When a neutral vacant Mg site (VMg) in orthorhombic MgPd2 in Pnma (magnesium-rich environment) is calculated with DFT (r2SCAN), the formation energy is 3.00 eV.
We ran r2SCAN with HSE06 band edges on Li replacing Ca (LiCa) in monoclinic Ca3WO6 in P2_1/c (2a site (0, 0, 0), most favorable growth conditions for the defect) (remark: further charges may be stable) and found that its formation energy with Fermi level at valence band top (charge +3) is -1.69 eV, its formation energy with Fermi level at valence band top (charge +2) is -0.59 eV, its formation energy with Fermi level at valence band top (charge +1) is 0.48 eV, its formation energy with Fermi level at valence band top (charge 0) is 1.46 eV and its formation energy with Fermi level at valence band top (charge -1) is 2.63 eV.
We ran hybrid DFT (HSE06) on a tetragonal VWO4(100) slab in I4_1md (outermost layer O, subsurface VWO2, from the bulk band edges) and found that its electron affinity is 4.42 eV.
We ran r2SCAN with HSE06 band edges on a vacant O site (VO) in orthorhombic Ca3SiO in Imma (growth conditions giving the lowest defect formation energy) (remark: further charges may be stable) and found that its formation energy with Fermi level in mid gap is 0.82 eV.
When Cr on Er's site in NaErO2 in C2/c (site 4e at 0 0.31 0.25) is calculated with r2SCAN with HSE06 band edges, the zero phonon line (electron capture at charge +1) is 4.06 eV, the relaxation energy (electron capture at charge +1) is 1.23 eV, the mean phonon energy (electron capture at charge +1) is 64 meV, the lower bound on the Huang Rhys factor (electron capture at charge +1) is 19.3, the classical barrier to nonradiative capture (electron capture at charge +1) is 1.62 eV and the emission peak if radiative (electron capture at charge +1) is 2.83 eV.
When a neutral vacant B site (VB) in hexagonal LaPt2B in P6_222 (boron-rich environment) is calculated with DFT (r2SCAN), the unrelaxed formation energy is 1.51 eV and the change of net moment is 0.0 μB.
When Ta in an interstitial position (Ta_i) in orthorhombic Si2(CN2)N2 in Aea2 (chemical potentials set by the host's decomposition products) is calculated with r2SCAN with HSE06 band edges (remark: further charges may be stable), the formation energy with Fermi level at valence band top (charge +5) is 2.15 eV, the formation energy with Fermi level at valence band top (charge +4) is 1.24 eV, the formation energy with Fermi level at valence band top (charge +3) is 1.25 eV, the formation energy with Fermi level at valence band top (charge +2) is 1.73 eV, the formation energy with Fermi level at valence band top (charge +1) is 3.13 eV and the formation energy with Fermi level at valence band top (charge 0) is 5.49 eV.
When N replacing O (N_O) in triclinic BiZn2VO6 in P-1 (Wyckoff site 2i, x = 0.44, y = 0.62, z = 0.19) is calculated with hybrid DFT (HSE06), the transition level above valence band (+1/0) is 0.52 eV, the transition level below conduction band (+1/0) is 3.53 eV, the transition level above valence band (0/-1) is 1.31 eV and the transition level below conduction band (0/-1) is 2.74 eV.
When Mg on Ga's site in CuMg2GaSe4 in I-42m (in the growth that favours it most) is calculated with r2SCAN with HSE06 band edges (remark: further charges may be stable), the formation energy with Fermi level at valence band top (charge 0) is 0.84 eV and the formation energy with Fermi level at valence band top (charge -1) is 1.36 eV.
When a Si self-interstitial (Si_i) in monoclinic SiSe2 in P2_1/c (growth conditions giving the lowest defect formation energy) is calculated with r2SCAN+rVV10 with HSE06 band edges, the formation energy with Fermi level in mid gap is 2.02 eV.
When a trigonal GdAl2Si2(10-10) slab in P-3m1 (outermost layer AlSi, subsurface AlSi) is calculated with DFT (r2SCAN), the work function is 4.77 eV.
We ran DFT (r2SCAN) on the (310) surface of ZnBe3Se4 in P-43m (ending in Be (out of Be2Se2) over Se (out of ZnBeSe2), Be2Se (out of Be2Se2), BeSe2 (out of ZnBeSe2) and Be2Se2, from the bulk band edges) and found that its ionization energy is 6.20 eV.